{"formula": "SrCaNF", "sg": "R3m, rhombohedral", "case": "(0001)-plane biaxial strain: -0.5%", "xc": "vdW-DF-cx", "strain energy E_s [meV atom⁻¹]": 0.389, "average in-plane stress (tensile positive) [GPa]": -0.761}
{"formula": "Li3Co4O4F3", "sg": "I4/mmm", "case": "-1% biaxial strain in the (001) plane", "xc": "PET-OMat-S (machine-learned potential)", "strain energy E_s [meV atom⁻¹]": 1.444, "average in-plane stress (tensile positive) [GPa]": -2.520}